First-principles data

compound, space group, system, functional, remark, "energy of dissociatively adsorbed H2 with adjacent fragments, using the r²SCAN functional [eV]"
Cr3MnAl2, P4mm, (001) surface, r2SCAN meta-GGA, "on the Cr side of (001), next to Cr and Mn", -0.68